Simulation summary

[optB88-vdW] ordered In2Te0.5S0.5 in Amm2: calculated band gap = 0.0 eV
[LAK] CuAl2-type Ta2Ni in I4/mcm: calculated band gap = 0.0 eV [lab value: band gap 0 eV (C16, a metal, no gap)]
[rSCAN] NiAs-type titanium monosulfide: calculated band gap = 0.0 eV
[LAK] WRu3Al2 in Cmmm: calculated band gap = 0.0 eV
[HSE06] BaCaO4 in Cmmm, 1 + 1 superlattice: calculated band gap = 4.3 eV
[r²SCAN+D3(BJ)] TiSnSe4 in C2/m: calculated band gap = 0.0 eV
[DD-r²SCANH] BiSeCl (bismuth selenochloride) in P6_3mc: calculated band gap = 2.2 eV
[TASK] K2Al2SeS3 in Cm: calculated band gap = 3.6 eV
[HISS] NiO2 (nickel dioxide), two-dimensional structure: calculated band gap = 3.8 eV
[PBEsol] PdPtTe2 in P-3m1, 1 + 1 superlattice: calculated band gap = 0.0 eV
[MS-B86bl] RuN2 in Pnnm: calculated band gap = 0.0 eV
[r2SCAN] Rb2CaMgSb2 in P-4m2: calculated band gap = 1.6 eV
[PBEsol] Rb2CuAuC4 in P4/mmm, 2 + 2 superlattice: calculated band gap = 1.8 eV
[HSE06] BaCuAs in P6_3/mmc (remark: doubtful): calculated band gap = 0.2 eV
[HSE06] Tl2K2SeS in Pmc2_1, 1 + 1 superlattice: calculated band gap = 1.8 eV
[rVV10] SnZnS2, sheet, two layers, turned 180°, S over S: calculated band gap = 0.0 eV